Crystal	Space group	Theory	Magnetic moment per atom [Bohr magnetons per atom]
Y<sub>12</sub>Ga<sub>3</sub>O<sub>5</sub>	Ia-3d	DFT (r2SCAN)	0.00